Crystal  Space group  System  Method  Remark  a_iso(⁷³Ge) [MHz]  ⁷³Ge axial hyperfine parameter b (defined by A∥ = a + 2b) [MHz]
germanium (Ge)  -  point defect Mn_i, at the measured lattice, charge +1, spin 2, about C3v symmetry, nucleus: Ge with 4 Ge at 2.45 to 2.53 Å and 1 Mn at 2.46 Å, 2.46 Å from the atom with the most spin  DD-PBE0 on HSE06 geometries  the isotropic part lacks core polarization  7.53  0.77
rutile germanium oxide  P42/mnm  point defect Hg_Ge, charge 0, spin 1, about D2h symmetry, nucleus: Ge with 6 O at 1.87 to 1.89 Å, 3.47 Å from the atom with the most spin, mean of 4 alike  r2SCAN on HSE06 geometries  the isotropic part lacks core polarization  1.45  -0.07